Simulation summary

an O vacancy with added 2 H near the interface of amorphous Al2O3 on amorphous InGaZnO4, 1.5 Å into the amorphous InGaZnO4 from interface 1 | HSE06 (remark: one site in one model; a nearby site is lower; a lower state of another sort isn't counted; a lower structure may be missing; the passivant doesn't stay bonded at the defect; includes a wider rearrangement of the stack; not checked against measurements) | binding energy (positive if bound) relative to 2 separate atoms of interstitial H 4.7 Å into the amorphous InGaZnO4 (Fermi level at the VBM of amorphous InGaZnO4) -0.74 eV | binding energy (positive if bound) relative to 2 separate atoms of interstitial H 4.7 Å into the amorphous InGaZnO4 (Fermi level at mid-gap of amorphous InGaZnO4) -0.74 eV